Computed values

Sb2Te3, tellurium recoil atom, tetradymite-type (R-3m), 3-fold Sb coordination of the PKA, 140 atoms, 0 K, r2SCAN+rVV10 lattice constants, PKA direction [0.93 -1 0.07 0.06] in four-index hexagonal notation, 19° from the nearest PKA→neighbour bond vector, passing 1.0 Å from the Sb atom 2.8 Å along its path, one run with E_PKA = 18.8 eV; r²SCAN molecular dynamics; time of the highest potential energy 256.4 fs; distance of the struck atom from its site (at the highest potential energy) 3.75 Å; closest Sb-Sb approach in the cell 2.93 Å; closest Sb-Te approach in the cell 2.01 Å; closest Te-Te approach in the cell 2.53 Å
HfO2, oxygen recoil atom, 192-atom baddeleyite supercell (monoclinic, a < b < c, β = 99°) at 0 K, recoiling atom bonded to 4 Hf, launched along [-0.2 -0.29 -1] 33° away from a bonded-neighbour direction, passing the O atom 2.5 Å ahead at 0.9 Å, one trajectory, recoil energy 42.8 eV; r²SCAN molecular dynamics; time of the highest potential energy 85.9 fs; distance of the struck atom from its site (at the highest potential energy) 4.03 Å; closest Hf-Hf approach in the cell 3.00 Å; closest Hf-O approach in the cell 1.41 Å; closest O-O approach in the cell 1.08 Å
InP in F-43m, #216, phosphorus recoil atom, PKA coordinated by 4 In, 144-atom supercell, 0 K, recoil about 3° off [110] and 33° from the direction to a bonded neighbor, impact parameter 0.2 Å with the P atom 4.2 Å ahead, single trajectory, PKA energy 17.2 eV; r²SCAN molecular dynamics; time of the highest potential energy 189.2 fs; distance of the struck atom from its site (at the highest potential energy) 6.69 Å; closest In-In approach in the cell 2.69 Å; closest In-P approach in the cell 1.81 Å; closest P-P approach in the cell 1.89 Å